TASK on r2SCAN geometries gives AlSb (F-43m) with Ge on 6.25% of the Sb sites (1.1×10²¹ cm⁻³) (periodic array of neutral dopants, at the undoped r2SCAN+rVV10 lattice, no spin-orbit coupling) (remark: not checked against measurements) a hole Fermi energy (Ev − EF) with the acceptors replaced by host atoms and their holes compensated by jellium of 0.283 eV.
LC-ωPBE-D3(BJ)/SMD//B3LYP-D4 with no outer waters gives the aqueous conversion of [NbO(C2H3O2)(C2H4O2)(OH)2(H2O)] (distorted octahedral, singlet, ligand bound by 2 carboxyl O, protonated at carboxyl O) to [NbO(C2H3O2)(C2H4O2)(OH)2] (octahedral, singlet, ligand bound by 3 carboxyl O, protonated at carboxyl O) (balanced by liquid water; ligand, in any protonation state: acetate) (remark: not checked against measurements) a standard-state Gibbs free energy change (25 °C) of 1.9 kJ/mol.
optB88-vdW on rev-vdW-DF2 geometries gives an ordered monolayer of the carboxylic acid C12H22O2 (R-COOH → RCOO* + ½ H2, R = undec-10-enyl) on unmodified molybdenum (110) (4.77 molecules per nm², 1 per cell) (remark: not checked against measurements; a carboxylate has bent over, and binds through its carbon too) an energy change per molecule on reaction of the gas with the uncoated surface (negative if energy is released) of -3.52 eV.
r2SCAN with HSE06 band edges gives interstitial arsenic in zircon-type ZrSiO4 (remark: a lower state may be missing; an unsure finite-size correction; the host's gap may be too narrow; the guest may have taken a host atom's site) a (+5/+3) transition level above the valence band of 1.70 eV, a (+5/+3) transition level below the conduction band of 4.74 eV, a (+3/+1) transition level above the valence band of 3.65 eV and a (+3/+1) transition level below the conduction band of 2.80 eV.
r2SCAN molecular dynamics predicts that a primary O recoil in InGaZnO4 (layered, Ga/Zn-ordered structure, axes b < a < c, bonded to 2 Ga and 2 Zn, 182-atom cell at 0 K, kicked along [0.54 1 0.46], 52° from pointing at a bonded neighbour, on a line that passes 1.1 Å from the In atom 4.6 Å ahead) (remark: this method missed its lab check in oxides; may be off, as a trajectory didn't conserve energy well; may depend on the k-points and the cell's size; from the kinematics of one head-on collision with a free atom) has a kinematic threshold energy Eth of incident Xe ions for any lasting lattice damage of 35.4 eV and an electron beam energy threshold for any lasting displacement damage of 91.7 keV.
PBEsol on r2SCAN geometries gives vacancy-mediated migration of niobium in RhAl (space group Pm-3m) (on Rh's site, paired with a vacancy of Rh) a Nb magnetic moment in the lowest-energy configuration of 0 μB.
harmonic transition-state theory on rev-vdW-DF2 predicts that the reaction vtms* → Si(CH3)3* + CH2CH* on Al/Cu-terminated η2-CuAl(001) (axes b < c < a) (vtms: vinyltrimethylsilane, SiC5H12) (remark: this method missed its lab check on barriers) has a log10 of the rate constant of the forward reaction in s⁻¹ at 200 °C of -4.9, a log10 of the rate constant of the forward reaction in s⁻¹ at 300 °C of -1.7, a log10 of the rate constant of the forward reaction in s⁻¹ at 400 °C of 0.5, a log10 of the reverse rate coefficient in s⁻¹ per surface site at 300 °C, for unit coverages of the reacting species of 3.7 and a log10 of the reaction probability per gas-surface collision at 300 °C of -5.5.
r2SCAN ΔSCF predicts that a defect pair of lutetium incorporated on the hafnium sublattice and niobium incorporated on the hafnium sublattice in monoclinic HfO2 (charge 0, atom: Nb with 7 O at 1.89 to 2.25 Å, part of the defect) (remark: such values missed their lab check, which had only other elements) has a Nb 3d core-level shift with respect to Nb_Hf in the +1 charge state of -0.30 eV, a Nb 3d initial-state CLS vs. Nb_Hf (q = +1) of -0.32 eV and a final-state relaxation contribution to the Nb 3d BE shift (reference: Nb on the Hf sublattice at charge +1) of 0.02 eV.